Computed values

Within r²SCAN, O-doped BP (F-43m, 3.12% of P sites substituted, 1.3×10²¹ cm⁻³) (periodic impurity array (q = 0), undoped r2SCAN latt. params., site sym. 3m) (remark: not checked against measurements) is found to have a mean O nearest-neighbour bond length of 1.913 angstrom, a shortest nearest-neighbour bond length at the oxygen atom of 1.655 angstrom, a maximum nearest-neighbor (NN) distance d_max of O of 2.689 angstrom, an O off-center displacement of 0.45 angstrom, a magnetic moment per dopant atom of 1 Bohr magnetons and a mean undoped-host bond length at the substitution site of 1.964 angstrom. Within rev-vdW-DF2, the reaction AlH(N(CH3)2)2* → Al(N(CH3)2)2* + H* on Al-terminated Ni2Al3(10-11) (remark: this method missed its lab check) is found to have an ETS − EIS, with the adsorbed reactant as initial state of 1.05 eV and an energy of the activated complex relative to the reactant in the gas phase of -2.17 eV. Within r²SCAN+rVV10//rev-vdW-DF2, CH3CCHC(CH2)O on the Al-terminated (100) surface of NiAl (remark: the same calculation in rev-vdW-DF2 missed its lab check) is found to have an E_f [CH4(g)/H2O(g)/H2(g) reference] of 3.43 eV. Within r²SCAN, Ga at the Mo(110)/α-quartz SiO2(0001) coincidence interface with O-terminated SiO2 (ground-state interstitial site, one solute per 1.19 nm² of interface, 17:6 surface-cell match, rotation angle 4.7°, SiO2 under -0.9% and -4.3% in-plane strain) (remark: not checked against measurements; an idealized interface, with no sites tried inside the SiO2; the partner has distorted) is found to have a solute segregation energy, referenced to a substitutional site in bulk Mo (negative values favour segregation) of -0.71 eV.